First-principles data

| formula | symmetry | case | theory | remark | result |
|---|---|---|---|---|---|
| ferroelectric orthorhombic (Pca2_1) HfO₂(001) sandwiched between short-circuited Co-terminated CoSi₂(001) electrodes | - | 8 cation planes in the film, lattice mismatch taken up by straining the CaF2-type CoSi₂, sharp-interface monodomain model, polarization relative to the cubic fluorite parent | PBEsol in Quantum ESPRESSO on r²SCAN+rVV10 geometries | the same calculation in HSE06 missed its lab check; the electrode is strained by up to 5.6% | p-type SBH (polarization into the interface) 1.36 eV |
| beta-Ga₂O₃ | C2/m | pair made of substitutional Si on the Ga site and substitutional Be on the Ga site, charge +1, spin 1/2, on the Ga site with 4 O at a mean 1.84 Å and the Ga site with 4 O at a mean 1.84 Å, about Cs symmetry, nucleus: Si with 4 O at 1.64 to 1.65 Å, part of the defect, 3.22 Å from the atom with the most spin | HSE | the isotropic part lacks core polarization | ²⁹Si A-tensor principal component of least magnitude -0.18 MHz; ²⁹Si principal hyperfine coupling constant (intermediate in magnitude) 1.25 MHz; largest-magnitude principal value of the ²⁹Si hyperfine tensor 1.26 MHz |
| unmodified TiN (100) surface | - | ordered monolayer of the thiol C6H5F9S (R-SH → RS* + ½ H2, R = 1H,1H,2H,2H-perfluorohexyl), 2.8 molecules/nm², 1 per cell | r²SCAN+rVV10 on rev-vdW-DF2 geometries | this kind of calculation missed its lab check; such changes were mostly too negative | change in work function after coating (Δφ) 1.59 eV |
| the aqueous cleavage of the Si-O bond of Si(CH3)2(OH)-OH (a cluster model of a low-k organosilicate) by water (helped by H3PO4) | - | 3 further explicit waters, etchant at 1 mol/L, direct path with no adduct | ωB97M-V/C-PCM//B3LYP-D4 | this method missed its lab check; the change with temperature is unreliable | decadic logarithm of the Eyring–Polanyi rate per bond in s⁻¹ at 80 °C with etchant at 1 mol dm⁻³ -1.4; decadic logarithm of the Eyring–Polanyi rate per bond in s⁻¹ at 160 °C with etchant at 1 mol dm⁻³ -0.4 |